DFT results

Formula & Symmetry & Case & Method & Remark & Result \\
\hline
BaCaAu2As2 & P-3m1, no. 164 & neutral gold vacancy defect (v_Au), 24-atom supercell & HSE06 hybrid DFT & - & theoretical gap between filled and empty levels 0.000 eV \\
LiCaUF8 & I-4, no. 82 & - & MN15 & doubtful & theoretical widest gap near the Fermi level 6.247 eV \\
MgGa2 & P63/mmc, no. 194 & (0001)-oriented surface, t_film = 13.6 Å & DFT (PBEsol) & - & work function 4.47 eV \\
Bi2SSe2 & Pnma & (001) surface, 17.3 Å film & MS0 & doubtful: it includes the strain energy of another functional's geometry & surface energy 0.25 J/m2 \\
Co3Ag4Cu5 & P3m1 & Cd substituting for Cu (site 2 of 5), 20% Cd & WC & doubtful & net spin moment of the cell 4.938 μB \\
Ti5NbCo6 & Immm, no. 71 & (0 0 1)-oriented surface, t_film = 11.7 Å & r²SCAN+rVV10 & - & work function 4.33 eV \\
Co2Pt2NiAl & C2/m, no. 12 & - & MACE-MPA-0 (machine-learned potential) & - & volume 13.1 Å³/atom \\
CrFe3Sb4 & P-3m1, no. 164 & (10-10)-oriented surface, t_film = 10.2 Å & HSEsol & - & density of states within about 0.2 eV of the Fermi level 0.324 states/eV per atom; spin polarisation near the Fermi level 22.99 %; largest spin moment on one atom 3.633 μB \\